DFT results

SrB2O3(OH)2 in P21/c by r²SCAN+rVV10 => magnetization M 0.00 μB/atom
ZrSi2O6 in No. 15 by r2SCAN meta-GGA => magnetization M 0.00 μB/atom
Mn2Ti in No. 194 by r2SCAN meta-GGA => magnetization M 0.00 μB/atom
Y2Co2Se5 in C2/c by r²SCAN+rVV10 => magnetization M 0.00 μB/atom
CoMg2Se3 in No. 59 by r²SCAN+rVV10 => magnetization M 0.00 μB/atom
Mo6La4O19 in No. 197 by r2SCAN meta-GGA (remark: the magnetic order is undecided) => magnetization M 0.00 μB/atom
AgTiNbO5 in P-1 by r2SCAN meta-GGA => magnetization M 0.00 μB/atom
Be2Ni in No. 123 by r2SCAN meta-GGA => magnetization M 0.00 μB/atom